Compound & Space group & Method & Result \\
\hline
TlNpCl5 & C2/c & r²SCAN+U & Tl 6s PDOS per atom integrated over occupied states 2.0; band center ε_6s − E$_{VBM}$ of occupied Tl states -2.86 eV; Tl 6p PDOS per atom integrated over occupied states 0.6; Np 6d PDOS per atom integrated over occupied states 2.1; Np 5f PDOS per atom integrated over occupied states 3.8; band center ε_5f − E$_{VBM}$ of occupied Np states -1.01 eV \\
O$_3$SrTi & Imma, #74 & r2SCAN & Ti 3d PDOS per atom integrated over occupied states 2.0; band center ε_3d − E$_{VBM}$ of occupied Ti states -3.35 eV; O 2p PDOS per atom integrated over occupied states 5.1; band center ε_2p − E$_{VBM}$ of occupied O states -2.26 eV \\
C20H20CuN10O8 & P-1 & r²SCAN+rVV10 & Cu 3d PDOS per atom integrated over occupied states 9.2; band center ε_3d − E$_{VBM}$ of occupied Cu states -2.57 eV; C 2p PDOS per atom integrated over occupied states 2.7; band center ε_2p − E$_{VBM}$ of occupied C states -5.05 eV; O 2p PDOS per atom integrated over occupied states 4.6; band center ε_2p − E$_{VBM}$ of occupied O states -4.02 eV \\
Ni$_3$Zn$_5$ & I4/mmm, #139 & r2SCAN & Ni 3d PDOS per atom integrated over occupied states 9.1; mean energy of the filled nickel 3d states measured from the Fermi level -1.87 eV; Zn 3d PDOS per atom integrated over occupied states 10; mean energy of the filled zinc 3d states measured from the Fermi level -7.74 eV \\
VCo4Ge2 & R-3m & r2SCAN & V 3d PDOS per atom integrated over occupied states 4.0; mean energy of the filled vanadium 3d states measured from the Fermi level -2.94 eV; Co 3d PDOS per atom integrated over occupied states 7.9; mean energy of the filled cobalt 3d states measured from the Fermi level -2.09 eV; Ge 4s PDOS per atom integrated over occupied states 1.4; mean energy of the filled germanium 4s states measured from the Fermi level -9.90 eV \\
BaMo$_6$Te$_8$ & R$\bar{3}$, #148 & r²SCAN+rVV10 & Te 5p PDOS per atom integrated over occupied states 4.4; mean energy of the filled tellurium 5p states measured from the Fermi level -3.13 eV \\
AlAuSc & Pnma, #62 & r2SCAN & Sc 3d PDOS per atom integrated over occupied states 1.8; mean energy of the filled scandium 3d states measured from the Fermi level -2.02 eV; Au 5d PDOS per atom integrated over occupied states 9.5; mean energy of the filled gold 5d states measured from the Fermi level -5.68 eV; Al 3p PDOS per atom integrated over occupied states 2.7; mean energy of the filled aluminum 3p states measured from the Fermi level -3.03 eV \\
Co$_5$NiTi$_4$ & P4/mmm, #123 & r2SCAN & Ti 3d PDOS per atom integrated over occupied states 3.0; mean energy of the filled titanium 3d states measured from the Fermi level -2.33 eV; Co 3d PDOS per atom integrated over occupied states 7.8; mean energy of the filled cobalt 3d states measured from the Fermi level -2.57 eV; Ni 3d PDOS per atom integrated over occupied states 8.8; mean energy of the filled nickel 3d states measured from the Fermi level -2.35 eV \\
BaRhSn2 & Cmcm & r2SCAN & Sn 5p PDOS per atom integrated over occupied states 2.9; mean energy of the filled tin 5p states measured from the Fermi level -2.66 eV \\
Hf$_2$Zn & I4/mcm, #140 & r2SCAN & Hf 5d PDOS per atom integrated over occupied states 3.3; mean energy of the filled hafnium 5d states measured from the Fermi level -1.42 eV; Zn 3d PDOS per atom integrated over occupied states 9.9; mean energy of the filled zinc 3d states measured from the Fermi level -7.33 eV \\
In$_2$O$_5$Zn$_2$ & P6$_3$/mmc, #194 & r2SCAN & O 2p PDOS per atom integrated over occupied states 5.1; band center ε_2p − E$_{VBM}$ of occupied O states -2.29 eV \\
MnO$_4$Y & I4$_1$/amd, #141 & r²SCAN+U & Y 4d PDOS per atom integrated over occupied states 1.1; band center ε_4d − E$_{VBM}$ of occupied Y states -3.61 eV; Mn 3d PDOS per atom integrated over occupied states 4.8; band center ε_3d − E$_{VBM}$ of occupied Mn states -4.42 eV; O 2p PDOS per atom integrated over occupied states 4.8; band center ε_2p − E$_{VBM}$ of occupied O states -3.05 eV \\
F$_2$Li$_3$O$_4$V$_2$ & P2$_1$/m, #11 & r²SCAN+U & V 3d PDOS per atom integrated over occupied states 3.0; band center ε_3d − E$_{VBM}$ of occupied V states -3.53 eV; O 2p PDOS per atom integrated over occupied states 5.0; band center ε_2p − E$_{VBM}$ of occupied O states -4.56 eV; F 2p PDOS per atom integrated over occupied states 5.8; band center ε_2p − E$_{VBM}$ of occupied F states -5.45 eV \\
Co6ZnIn5 & Cmmm & r2SCAN & In 5p PDOS per atom integrated over occupied states 2.5; mean energy of the filled indium 5p states measured from the Fermi level -4.06 eV \\
C8H16N2NiS2 & C2/c & r²SCAN+rVV10 & C 2p PDOS per atom integrated over occupied states 2.8; band center ε_2p − E$_{VBM}$ of occupied C states -6.56 eV; S 3p PDOS per atom integrated over occupied states 4.5; band center ε_3p − E$_{VBM}$ of occupied S states -2.52 eV \\
CCo$_2$Ge$_2$Y$_2$ & C2/m, #12 & r2SCAN & Y 4d PDOS per atom integrated over occupied states 2.1; Co 3d PDOS per atom integrated over occupied states 7.8; mean energy of the filled cobalt 3d states measured from the Fermi level -2.44 eV; Ge 4s PDOS per atom integrated over occupied states 1.4; mean energy of the filled germanium 4s states measured from the Fermi level -9.23 eV; Ge 4p PDOS per atom integrated over occupied states 3.0 \\
Pt3AuBe2 & P4/mmm & r2SCAN & Pt 5d PDOS per atom integrated over occupied states 9.0; mean energy of the filled platinum 5d states measured from the Fermi level -3.70 eV; Au 5d PDOS per atom integrated over occupied states 9.7; mean energy of the filled gold 5d states measured from the Fermi level -4.20 eV \\
CoGeU & P6$_3$/mmc, #194 & r2SCAN & U 6d PDOS per atom integrated over occupied states 2.9; mean energy of the filled uranium 6d states measured from the Fermi level -2.92 eV; U 5f PDOS per atom integrated over occupied states 2.9; mean energy of the filled uranium 5f states measured from the Fermi level -0.79 eV; Co 3d PDOS per atom integrated over occupied states 7.7; mean energy of the filled cobalt 3d states measured from the Fermi level -2.14 eV \\
Bi$_2$FeO$_6$Sn & P2$_1$/c, #14 & r²SCAN+U & Sn 5s PDOS per atom integrated over occupied states 0.6; band center ε_5s − E$_{VBM}$ of occupied Sn states -7.61 eV; Sn 5p PDOS per atom integrated over occupied states 0.9; band center ε_5p − E$_{VBM}$ of occupied Sn states -5.25 eV; O 2p PDOS per atom integrated over occupied states 5.1; band center ε_2p − E$_{VBM}$ of occupied O states -3.54 eV \\
P$_2$Pt$_7$Y & I4/mmm, #139 & r2SCAN & Y 4d PDOS per atom integrated over occupied states 2.2; mean energy of the filled yttrium 4d states measured from the Fermi level -3.86 eV; Pt 5d PDOS per atom integrated over occupied states 8.9; mean energy of the filled platinum 5d states measured from the Fermi level -3.99 eV; P 3p PDOS per atom integrated over occupied states 3.5; mean energy of the filled phosphorus 3p states measured from the Fermi level -6.71 eV \\
AgBiSr & P6$_3$/mmc, #194 & r²SCAN+rVV10 & Ag 4d PDOS per atom integrated over occupied states 9.9; mean energy of the filled silver 4d states measured from the Fermi level -5.44 eV; Bi 6s PDOS per atom integrated over occupied states 1.8; mean energy of the filled bismuth 6s states measured from the Fermi level -11.43 eV; Bi 6p PDOS per atom integrated over occupied states 4.6; mean energy of the filled bismuth 6p states measured from the Fermi level -2.61 eV \\
Al$_4$NbSc & F$\bar{4}$3m, #216 & r2SCAN & Sc 3d PDOS per atom integrated over occupied states 1.9; mean energy of the filled scandium 3d states measured from the Fermi level -1.80 eV; Nb 4d PDOS per atom integrated over occupied states 4.5; mean energy of the filled niobium 4d states measured from the Fermi level -1.59 eV; Al 3p PDOS per atom integrated over occupied states 2.3; mean energy of the filled aluminum 3p states measured from the Fermi level -3.89 eV \\
TiNbGaAl & Pmmm & r2SCAN & Ti 3d PDOS per atom integrated over occupied states 2.9; mean energy of the filled titanium 3d states measured from the Fermi level -1.65 eV; Nb 4d PDOS per atom integrated over occupied states 4.5; mean energy of the filled niobium 4d states measured from the Fermi level -2.17 eV; Ga 4s PDOS per atom integrated over occupied states 1.0; mean energy of the filled gallium 4s states measured from the Fermi level -7.31 eV \\
PbFCl-type BrCaF & P4/nmm, #129 & r²SCAN+rVV10 & Br 4p PDOS per atom integrated over occupied states 5.7; band center ε_4p − E$_{VBM}$ of occupied Br states -0.97 eV; F 2p PDOS per atom integrated over occupied states 5.8; band center ε_2p − E$_{VBM}$ of occupied F states -3.89 eV \\
C$_4$H$_{10}$CuIN$_2$ & C2/m, #12 & r²SCAN+rVV10 & C 2p PDOS per atom integrated over occupied states 2.7; band center ε_2p − E$_{VBM}$ of occupied C states -7.09 eV; I 5p PDOS per atom integrated over occupied states 5.6; band center ε_5p − E$_{VBM}$ of occupied I states -3.19 eV \\
Al$_2$Cu$_3$Zr$_3$ & P$\bar{6}$2m, #189 & r2SCAN & Zr 4d PDOS per atom integrated over occupied states 3.1; mean energy of the filled zirconium 4d states measured from the Fermi level -1.46 eV; Cu 3d PDOS per atom integrated over occupied states 9.6; mean energy of the filled copper 3d states measured from the Fermi level -3.27 eV; Al 3p PDOS per atom integrated over occupied states 2.5; mean energy of the filled aluminum 3p states measured from the Fermi level -2.39 eV \\
AuPdPtSn & I$\bar{4}$m2, #119 & r2SCAN & Sn 5s PDOS per atom integrated over occupied states 1.4; mean energy of the filled tin 5s states measured from the Fermi level -8.48 eV; Sn 5p PDOS per atom integrated over occupied states 2.7; mean energy of the filled tin 5p states measured from the Fermi level -4.68 eV \\
AgMn$_2$Pd$_3$ & P4/mmm, #123 & r2SCAN & Mn 3d PDOS per atom integrated over occupied states 5.4; mean energy of the filled manganese 3d states measured from the Fermi level -3.26 eV; Pd 4d PDOS per atom integrated over occupied states 9.4; mean energy of the filled palladium 4d states measured from the Fermi level -2.86 eV; Ag 4d PDOS per atom integrated over occupied states 9.9; mean energy of the filled silver 4d states measured from the Fermi level -4.28 eV \\
TaPt6In & P4/mmm & r2SCAN & Ta 5d PDOS per atom integrated over occupied states 3.7; mean energy of the filled tantalum 5d states measured from the Fermi level -4.39 eV; Pt 5d PDOS per atom integrated over occupied states 9.0; mean energy of the filled platinum 5d states measured from the Fermi level -3.82 eV; In 5s PDOS per atom integrated over occupied states 1.2; mean energy of the filled indium 5s states measured from the Fermi level -6.69 eV \\
I$_4$RbY & C2/c, #15 & r²SCAN+rVV10 & Rb 4p PDOS per atom integrated over occupied states 6.0; band center ε_4p − E$_{VBM}$ of occupied Rb states -9.92 eV; Y 4d PDOS per atom integrated over occupied states 1.8; I 5p PDOS per atom integrated over occupied states 5.4; band center ε_5p − E$_{VBM}$ of occupied I states -1.19 eV \\
CrNb$_2$Ru & P4/mmm, #123 & r2SCAN & Nb 4d PDOS per atom integrated over occupied states 4.1; mean energy of the filled niobium 4d states measured from the Fermi level -2.84 eV; Cr 3d PDOS per atom integrated over occupied states 5.2; mean energy of the filled chromium 3d states measured from the Fermi level -1.72 eV; Ru 4d PDOS per atom integrated over occupied states 7.3; mean energy of the filled ruthenium 4d states measured from the Fermi level -3.25 eV \\
Cl$_4$CuSc & C2/c, #15 & r²SCAN+rVV10 & Cu 3d PDOS per atom integrated over occupied states 9.8; band center ε_3d − E$_{VBM}$ of occupied Cu states -0.57 eV; Sc 3d PDOS per atom integrated over occupied states 1.5; Cl 3p PDOS per atom integrated over occupied states 5.5; band center ε_3p − E$_{VBM}$ of occupied Cl states -3.80 eV \\